First-principles data

Task: estimate the DFT-r2SCAN result for Ge2Si [P3m1].
Answer: lattice constant a 3.951 Å, lattice constant c 9.674 Å, density 4.402 g/cm³ and mean distance to the nearest neighbour 2.408 Å

Task: estimate the DFT-PBE result for IrCo2Al6 [P4/mmm] (under 4 GPa pressure).
Answer: lattice constant a 4.129 Å, lattice constant c 8.070 Å, density 5.697 g/cm³, mean distance to the nearest neighbour 2.450 Å and mean distance from the Ir site to its 10 nearest neighbours 2.555 Å

Task: estimate the DFT-PBEsol result for NbMo3N4 [C2/m].
Answer: lattice constant a 12.37 Å, lattice constant b 2.859 Å, lattice constant c 4.925 Å, density 9.076 g/cm³, mean distance to the nearest neighbour 2.160 Å and β of the conventional cell 113.4 °

Task: estimate the DFT-PBE result for Y2Ni12P7 [P-6].
Answer: lattice constant a 9.028 Å and lattice constant c 3.684 Å